The reaction O-H* + O-W(NtBu)2(NMe2)* → (O)2W(NtBu)2* + HNMe2 (later ligand exchange; following O-H* + W(NtBu)2(NMe2)2 → O-W(NtBu)2(NMe2)* + HNMe2; the grafted W is bonded to one O of the surface) on amorphous SiO2 with 4.1 OH/nm² (1.45 nm² surface cell) was studied in RPBE//r2SCAN+rVV10 (remark: r2SCAN+rVV10 missed its lab check on barriers; may be largely strain; one patch of a glass that a learned potential made), where its activation barrier equals 0.67 eV, its reverse barrier (from the adsorbed products) equals 0.20 eV and its overall barrier (largest rise from any state to a later one, desorption included) equals 0.67 eV.
Within r2SCAN+rVV10, the reaction B2H6(g) → BH3* + BH3(g) (dissociative adsorption) at two neighbouring top atoms (bare Si and bare Si) on H-covered Si(111) surface, apart from the reacting sites (1.15 nm² surface cell) (remark: this method missed its lab check on barriers; a lower path may exist; the products lie above the transition state; the saddle covers only part of the step) is found to have an activation barrier (from the adsorbed state) of 0.36 eV, a transition-state energy (relative to the separated reactants) of 0.09 eV and an overall barrier (largest rise from any state to a later one, desorption included) of 1.15 eV.